1. rutile-type O2Ru, (001) surface plane, t_film = 10.8 Å: GGA-PBEsol surface energy γ 2.0 J m⁻²
2. orthorhombic ordered W0.5Mo0.5O3 (space group Amm2, no. 38), two-dimensional (2D) nanosheet, thickness 1 layer: rev-vdW-DF2 average nearest-neighbor distance 1.809 Å, vertical distance between the top and bottom atoms 6.401 Å, a-axis lattice constant 3.745 Å, cell parameter along the b axis 3.772 Å
3. permingeatite (Cu3SbSe4): GGA-PBEsol (remark: doubtful: the average over energy may be far from the value at the Fermi level itself, and can even change the other way) DOS within ~0.4 eV of EF 0.419 states/eV per atom
4. RuNiSi4 (space group P4/mmm), Pt substituting for Ru, 1 in 4: vdW-DF-cx (remark: doubtful: it includes the strain energy of another functional's geometry) substitution energy -0.6 eV
5. Mg3ZnTe4 (space group P-43m), Al substituting for Mg, 1 in 12: GGA-PBE a-axis lattice constant 6.433 Å, mean dopant–neighbour distance over the 4 closest atoms 2.734 Å, volume change per atom 0.220 %
6. rhombohedral ordered PbS0.5Se0.5 (space group R-3m, no. 166), neutral missing selenium atom (VSe), 28 atoms/cell: GGA-PBEsol average outward breathing displacement of the defect's nearest neighbours -0.087 Å, greatest distance moved by any host atom 0.095 Å
7. orthorhombic AsIn3P2 (space group C222, no. 21), neutral interstitial indium (In_i), 24-site supercell, all Δμ = 0 relative to the elemental phases: GGA-PBE (remark: doubtful) formation enthalpy 2.9 eV
8. orthorhombic CoFePd2 (space group Pmmm, no. 47), (110) surface plane, t_film = 8.8 Å: DFT-LDA calculated band gap Eg 0.0 eV
9. trigonal PtSeTe (space group P3m1, no. 156), two-dimensional (2D) nanosheet, thickness 1 layer: PBE+D3(BJ) energy of cleavage 0.9 J m⁻²
10. L11 CuNi, (10-10) surface plane, t_film = 5.7 Å: GGA-PBEsol surface energy γ 2.3 J m⁻²
11. tetragonal Ga2LiNaTe4 (space group I-4, no. 82), (100) surface plane, t_film = 16.9 Å: r²SCAN ionisation energy 5.5 eV
12. monoclinic HfS2Se2Sn (space group P2/m, no. 10): PBE+D3(BJ) a-axis lattice constant 5.918 Å, cell parameter along the b axis 3.699 Å, lattice constant c 6.468 Å
13. Hf2ZrCN2 (space group Imm2): PET-OMAD-S (machine-learned potential) formation enthalpy -1.7 eV atom⁻¹
14. monoclinic Al3As3Bi2Ga3Sb (space group Cm, no. 8), (010) surface plane, t_film = 19.2 Å: GGA-PBE CBM depth below vacuum 4.0 eV
15. monoclinic ordered Hf0.5Ti0.5Si (space group P21/m, no. 11), (010) surface plane, t_film = 7.4 Å: PET-OMat-S (machine-learned potential) surface energy γ 1.8 J m⁻²
16. cubic B6Y (space group Pm-3m, no. 221): DFT-LDA DOS within ~0.4 eV of EF 0.118 states/eV per atom
17. tetragonal ordered Zr0.25Ti0.75Li (space group I4mm, no. 107): PET-OMat-S (machine-learned potential) vt (polycrystal) 2.433 km s⁻¹, ΘD (elastic) 299.8 K
18. In3PAs2 (space group Imm2), (010) surface, 6.3 Å film: WC ionisation energy 4.9 eV
19. trigonal CuFeNi (space group P3m1, no. 156), substitutional chromium on the iron site (CrFe), site fraction 1/9: GGA-PBEsol (remark: doubtful) DOS within ~0.4 eV of EF 0.889 states/eV per atom, electron spin polarization in an energy window around EF -41.52 %, total spin moment per cell 21.81 μB, highest spin magnetic moment among all atomic sites 2.385 μB
20. monoclinic Ge2Ir2PdPtSi2 (space group Pm, no. 6): GGA-PBEsol V/N 15 Å³/atom
21. monoclinic ordered Sr0.25Ca0.75O (space group C2/m, no. 12): GGA-PBEsol a-axis lattice constant 11.40 Å, cell parameter along the b axis 3.433 Å, lattice constant c 5.966 Å, theoretical density 3.927 g/cm3, average nearest-neighbor distance 2.382 Å, β (conventional cell) 100.1 deg
22. rhombohedral BiSbTe3 (space group R3m, no. 160), two-dimensional (2D) nanosheet, number of layers: 2: PBE+D3(BJ) (remark: doubtful) ionisation energy 4.8 eV
23. triclinic Ba2K3NaO8Sn2 (space group P1, no. 1): PBE+D3(BJ) enthalpy of mixing ΔH_mix from the C2/m end members K2BaSnO4 and Na2BaSnO4 9.714 meV atom⁻¹
24. monoclinic S2Se2SnTi (space group Cm, no. 8): DFT-LDA (remark: doubtful: it includes the strain energy of another functional's geometry) formation enthalpy -0.8 eV atom⁻¹
25. cubic HNa (space group Fm-3m, no. 225), (110) surface plane, t_film = 3.4 Å: PBE0@PBE CBM depth below vacuum 0.9 eV
26. B2 CsH, (110) surface plane, t_film = 13.6 Å: r²SCAN calculated band gap Eg 2.6 eV; vs measured: CsH (Fm-3m): band gap 4.4 eV (at zero pressure)
27. tetragonal ordered Si1.5Ge0.5C (space group I-4m2, no. 119), (100) surface plane, t_film = 4.9 Å: SevenNet-l3i5 (machine-learned potential) surface energy γ 1.4 J m⁻²
28. TaMoS4 (space group P-3m1), neutral S-on-Mo antisite, 36-atom cell: PBE+D3(BJ) average outward breathing displacement of the defect's nearest neighbours 0.091 Å, greatest distance moved by any host atom 0.161 Å
29. stishovite (O2Si) (space group P42/mnm, no. 136), (001) surface plane, t_film = 8.0 Å: GGA-PBE CBM depth below vacuum 4.2 eV; vs measured: O2Si (phase not stated): electron affinity 0.9 eV
30. trigonal C3HfNbTi (space group P3m1, no. 156): PET-OMAD-S (machine-learned potential) formation enthalpy -0.9 eV atom⁻¹
31. LaYAl2O6 (space group Imm2), Cd substituting for Al, 1 in 8: GGA-PBE total spin moment per cell 1 μB, highest spin magnetic moment among all atomic sites 0.102 μB
32. cubic F6NiRb2 (space group Fm-3m, no. 225), (110) surface plane, t_film = 11.9 Å: GGA-PBE calculated smallest direct gap 1.556 eV